HSE06 on r2SCAN+rVV10 geometries gives brookite TiO2 with 2 Si for Ti in 8 formula units (one quasi-random cell, stress-free, space group Pc) (remark: not checked against measurements; the brookite cell's phonons weren't tested) a calculated electronic band gap of 3.9 eV.
HSE06 on r2SCAN+rVV10 geometries predicts that barium-doped HfO2 in the polar Pca2_1 phase, Ba on 3.12% of cation sites with compensating V_O on 1.56% of O sites ((111)-oriented film at -1% epitaxial strain, biaxial, one Hf31BaO63 special quasirandom structure, uniform switching in which polar layers become spacers and vice versa) (remark: the band's highest image may be no saddle) has a calculated electronic band gap (at the transition state) of 5.7 eV.
r2SCAN+rVV10 predicts that polar orthorhombic (Pca21) ZrO2 with La on 6.25% of the cation sites and Nb on 6.25% of the cation sites ((001) film at -2% biaxial strain, one quasi-random Zr28La2Nb2O64 cell) (remark: not checked against measurements) has a calculated electronic band gap (counting any defect levels) of 3.5 eV.
rev-vdW-DF2 predicts that a 4-layer stack of MoSe2 in AbA BcB AbA BcB stacking (sites lettered from the bottom, anions in capitals) (remark: not checked against measurements) has a calculated electronic band gap of 0.9 eV.